First-principles data

[DFT-r2SCAN] Pt7Ni in Fm-3m, +2% biaxial strain in the (001) plane: calculated energy gap = 0.0 eV
[PBEsol+DMFT] TiW4Ta3 in Pmm2: calculated energy gap = 0.0 eV
[HISS+SOC] BaCuZn2 in R-3m: calculated energy gap = 0.0 eV
[r²SCAN+rVV10] MnBa2TeO6 in Fm-3m, (001) biaxial strain, ε = -1.5% (remark: not the ground state): calculated energy gap = 0.7 eV